First-principles data

tetragonal InGaAs2(001) [zincblende (100)]/cubic MgSe(100); r2SCAN+rVV10; work of separation per unit area: 0.381 J/m2; shortest distance across the interface: 2.54 angstrom; interface dipole potential step ΔV: 0.772 eV
BaUSi2O8 in Cmcm; DFT (r2SCAN); net magnetization: 0.0 μ_B/atom
hexagonal ZnO(10-10) on top of monoclinic As2Te3(100); r2SCAN+rVV10 with HSE06 band edges; VBO (ZnO − As2Te3): -1.51 eV; CBO (ZnO − As2Te3): 0.351 eV
CaFI/MoSTe van der Waals heterostructure; r2SCAN+rVV10 with HSE06 band edges; CBO (CaFI − MoSTe): 1.45 eV